Simulation summary

DFT-PBE run on ordered Hg0.5Zn0.5PtF6 (space group P-1) (remark: doubtful) finished: electron band mass = 2.62 m₀